Simulation summary

crystal, space group, case, functional, remark, result
GaAs, "F-43m, #216", "constant hydrostatic P = 8 GPa, tension ∥ [111], other σ_ij relaxed, σ and ε referenced to the state under P alone", r2SCAN meta-GGA, -, "lowest phonon frequency at 17.5% tensile strain (small-supercell wavevectors, translational modes excluded, negative if imaginary) 2.00 THz"
"reactant-side complex (gas-phase silylation, RhCl(PF3)2 + SiH4 → Rh(SiH3)(PF3)2 + HCl)", -, 2S+1 = 1, ωB97X-D3(BJ), -, length of the Rh–Cl bond that is cleaved in the reaction 2.31 Å; Mayer bond order (MBO) of the Rh–Cl bond cleaved during the reaction 0.80; length of the H–Si bond that is cleaved in the reaction 1.79 Å; Mayer bond order (MBO) of the H–Si bond cleaved during the reaction 0.37; Rh–Si distance (bond formed in the reaction) 2.36 Å; MBO(Rh–Si) for the bond formed during the reaction 0.76
[1-10] symmetric tilt boundary Σ11(113) in BCC niobium, -, -, r2SCAN meta-GGA, not checked against measurements, work of separation relative to the crystal's relaxed free surfaces 3.99 J m-2; bulk cleavage energy on the grain boundary planes 5.12 J m-2
gas-phase electron-impact dissociative ionization HfCl2(NH3) + e⁻ → Cl⁺ + HfCl(NH3) + 2e⁻, -, -, ωB97M-V//ωB97X-D3(BJ), not checked against measurements; spin-contaminated, 0 K thermochemical threshold energy 17.94 eV
aqueous-phase ligand exchange [Ru(CH3N5)(OH)(H2O)4]²⁺ + CH2N5⁻ → [Ru(CH3N5)2(OH)2(H2O)2]⁺ + H2O, -, "ligand, in any protonation state: 5-aminotetrazolate", LC-ωPBE-D3(BJ)/SMD//B3LYP-D4 with no outer waters, the same calculation in ωB97M-V/SMD missed its lab check; the method's mean absolute error on like measurements is 8.8 log units, common logarithm of the equilibrium binding constant at 25 °C 16.7
LaRu3B2, "P6/mmm, #191", geometry optimized at the r²SCAN level, DFT (PBEsol), -, Fermi velocity averaged over the Fermi surface 4.33 ×10⁵ m/s
BH2OC(CF3)(CHC(CF3)(O))* → BHOC(CF3)(CHC(CF3)(O))* + H* on Cu(111), -, -, rev-vdW-DF2, -, r(B···H) of the scissile bond in the transition structure 1.75 Å; magnitude of the imaginary frequency at the transition state in the rigid-slab approximation 662 cm-1; net atomic Bader charges summed over the adsorbate in the transition state -1.16 e; ΔE_ZPE‡ for the forward reaction -0.12 eV
interstitial H in amorphous In-Ga-Zn oxide (In:Ga:Zn = 2:2:1), -, "168-atom sample no. 6, Fermi level at the conduction band minimum, against ½H2", r2SCAN meta-GGA, a learned potential made the glass; not checked against measurements; includes a lasting rearrangement of the glass, "defect formation energy at the lowest-energy site (q = -1, OH beside two trapped electrons) 0.08 eV"
the gas-phase dissociative ionization e⁻ + ZrH3 → ZrH2⁺ + H + 2 e⁻, -, -, PBE0-D3(BJ)//ωB97X-D3(BJ), not checked against measurements, 0 K thermochemical threshold energy 9.98 eV
gas-phase reaction WOCl4 + NH3 → WOCl3(NH2) + HCl, -, -, transition-state theory on ωB97M(2)//PBE0-D3(BJ), not checked against measurements; the barrier from the reactants' complex may be much higher, "log10(k_obs/s⁻¹) under pseudo-first-order conditions, 100 Pa co-reactant, 200 °C -3.7; log10(k_obs/s⁻¹) under pseudo-first-order conditions, 100 Pa co-reactant, 300 °C -2.5; log10(k_obs/s⁻¹) under pseudo-first-order conditions, 100 Pa co-reactant, 400 °C -1.7"
monoclinic (P21/c) HfO2 with Sc on 9.38% of the cation sites and P on 9.38% of the cation sites, -, "stress-free, one quasi-random Hf26Sc3P3O64 cell", DFT-LDA, -, "tr(ε^S)/3 (static, relative) 16.7; lowest principal static dielectric constant at constant strain 14.7; intermediate principal component of the static permittivity tensor (clamped) 16.1; largest principal static dielectric constant at fixed strain 19.3"
GaN, -, "ruthenium interstitial (Ru_i), in the most stable geometry along its diffusion pathway", DFT (PBEsol), not checked against measurements, "relaxation volume in charge state +2 with the Fermi level at the valence band maximum 13.9 Å^3; V_rel (q = +2, E_F = CBM) 25.1 Å^3"
a-In–Ga–Zn–O with cation ratio In:Ga:Zn = 1:1:2, -, "In atom (bonded to 5 O and 1 H; to 6 O without the defect; 2.28 Å from the defect) at an O vacancy holding two H (charge +2; as one H on metal and a hydroxyl; the missing O was bonded to 3 In and 1 Zn; nearest metals Zn at 1.9 Å, In at 2.0 Å, In at 2.3 Å, In at 2.9 Å and Zn at 3.7 Å)", LAK on r2SCAN geometries, "such values missed their lab check, which had only other elements; a learned potential made the glass", indium-115 quadrupolar coupling C_Q -277 MHz
amorphous InGaZnO4, -, "O atom (bonded to 2 In and 1 Ga at 1.85 to 2.22 Å), defect-free, quenched sample 8", r2SCAN meta-GGA, such values missed their lab check; a learned potential made the glass, C_Q(¹⁷O) 5.15 MHz; η_Q 0.38
CpMo(CO)3H/CH3CH2I/H2 thermal ALD process for Mo on Mo(110), -, "doses: 10 Pa for 2 s then 100 Pa for 10 s then 100 Pa for 10 s, with 5 s purges", a mean-field microkinetic model on r2SCAN+rVV10//rev-vdW-DF2 (worse than guessing on published processes), "this model missed its lab check; the model has no sink for the precursor's carbon, so any that stays limits growth; no growth of Mo, with solid MoC favoured; that may be false, as this functional puts deposition too far uphill", net Mo deposition per ALD cycle at 200 °C 0.00 atoms/nm²; net Mo deposition per ALD cycle at 300 °C 0.029 atoms/nm²
α-cristobalite SiO2(101) with 4.9 single silanols per nm², -, "Ga atom (in C6H19GaHfN3O2; bonded to 2 O, and to 2 O of the surface) of the adsorbed product of the step Ga-O-H* + Hf(NMe2)4 → Ga-O-Hf(NMe2)3* + HNMe2 (earlier: GaMe3 binds at O-H and loses Me as CH4, then H2O replaces the grafted group's Me with OH, releasing CH4 (twice)), coverage 0.61 per nm²", HSE06 ΔSCF on r2SCAN+rVV10 geometries, "its lab check passed, but had no case like this; its calibration, in a metal, may not carry over; the product may have lower forms", binding energy E_b of the gallium 2p3/2 level with respect to the vacuum level of the surface without adsorbates (calibrated to one measured line) 1123.85 eV